Computed values

BEEF-vdW gives the (010) surface of MoRuGe4 in P21/m (3.5 Å film) a work function Φ of 4.8 eV.
DFT (r2SCAN) predicts that a BaCaPt(100) slab in P4/nmm (11.8 Å slab) has a work function Φ of 2.6 eV.